In3Te4 [R-3m], (10-11) surface, ending in half a plane of In over Te, Te, In and In by r²SCAN+rVV10 -> Δz of surface In (positive away from the slab center) 0.14 Å
calcium zinc phosphide CaZn2P2 [P-3m1], (10-12) face, P-terminated, with Zn beneath by r2SCAN -> Δz of surface P (positive away from the slab center) 0.00 Å
K2NdP2S7 [P2_1/c], (0 0 1) face, S-terminated, with S and K beneath by r²SCAN+rVV10 -> Δz of surface S (positive away from the slab center) 0.10 Å
MnFeGe [Pmmn], (100) surface, ending in half a plane of MnFeGe over MnFeGe by r2SCAN -> Δz of surface Mn (positive away from the slab center) -0.29 Å, Δz of surface Fe (positive away from the slab center) -0.19 Å, Δz of surface Ge (positive away from the slab center) 0.14 Å
titanium palladium silicide TiPdSi [Pnma], (0 0 1) face, Ti-terminated, with Si beneath by r2SCAN -> Δz of surface Ti (positive away from the slab center) -0.20 Å
bismuth copper sulfide Bi5Cu4S10 [C2/m], (0 1 0) face, Bi5Cu4S10-terminated, with Bi5Cu4S10 beneath by r2SCAN -> Δz of surface Cu (positive away from the slab center) -0.59 Å
Al2SiTe [I-42d], (1 1 0) face, Al-terminated, with SiTe beneath by r²SCAN+rVV10 -> Δz of surface Al (positive away from the slab center) -0.64 Å
RbVP2S7 [C2], (10-1) surface, ending in S over P, S, S and RbVS by r²SCAN+rVV10 -> Δz of surface S (positive away from the slab center) -1.16 Å
Pd4Si [Cmmm], (001) surface, ending in half a plane of Pd over Pd2Si by r2SCAN -> Δz of surface Pd (positive away from the slab center) -0.17 Å
SnP4O12 [Pbcn], (0 0 1) face, terminated by O (out of 3 O), with O, O, a half layer of P, P, O, 2 O (out of 3 O) and Sn beneath by r2SCAN -> Δz of surface O (positive away from the slab center) 0.07 Å
CeCr2Si2C [P4/mmm], (1 0 1) face, terminated by a half layer of CrC, with Si beneath by r2SCAN -> Δz of surface Cr (positive away from the slab center) -0.09 Å, Δz of surface C (positive away from the slab center) -0.06 Å
Gd3Ir intermetallic [Pnma], (0 1 0) face, Gd-terminated, with GdIr beneath by r2SCAN -> Δz of surface Gd (positive away from the slab center) -0.14 Å
Bi2OS2 [Cmc2_1], (1 0 0) face, Bi2OS2-terminated, with Bi2OS2 beneath by r2SCAN -> Δz of surface O (positive away from the slab center) -0.09 Å
sodium iron oxide Na4Fe2O5 [P2_1/c], (1 0 -2) face, O-terminated, with Na beneath by r²SCAN+U -> Δz of surface O (positive away from the slab center) -0.13 Å
Zr2Co3Ir intermetallic [R-3m], (01-12) face, terminated by a half layer of Co, with Zr beneath by r2SCAN -> Δz of surface Co (positive away from the slab center) -0.23 Å
HfFe6Ga6 [Immm], (011) surface, ending in half a plane of Fe over 2 Ga by r2SCAN -> Δz of surface Fe (positive away from the slab center) -0.17 Å
hafnium aluminum nitride Hf2AlN [R-3m], (10-11) face, terminated by a half layer of Al, with Hf beneath by r2SCAN -> Δz of surface Al (positive away from the slab center) -0.47 Å
strontium phosphide SrP2 [P2_1/c], (0 0 1) face, terminated by a half layer of Sr, with P beneath by r2SCAN -> Δz of surface Sr (positive away from the slab center) -0.56 Å
LaPt2Ge2 [P21/c], (001) surface, ending in Pt over LaPtGe by r2SCAN -> Δz of surface Pt (positive away from the slab center) -0.46 Å
Ba3Ti2O7 [Fmm2], (110) surface, ending in half a plane of O over BaO, half a plane of O and Ti by r2SCAN -> Δz of surface O (positive away from the slab center) -0.24 Å
ytterbium rhodium silicide YbRh2Si2 [I4/mmm], (1 0 3) face, Rh-terminated, with Si beneath by r2SCAN -> Δz of surface Rh (positive away from the slab center) -0.18 Å
zirconium manganese phosphide ZrMnP [Pnma], (2 1 0) face, P-terminated, with Zr beneath by r2SCAN -> Δz of surface P (positive away from the slab center) 0.04 Å
alpha-PbO2-type SnO2, (1 1 0) face, O-terminated, with Sn beneath by r2SCAN -> Δz of surface O (positive away from the slab center) -0.01 Å
CdPo [F-43m], (1 0 0) face, terminated by a half layer of Cd, with Po beneath by r²SCAN+rVV10 -> Δz of surface Cd (positive away from the slab center) -1.67 Å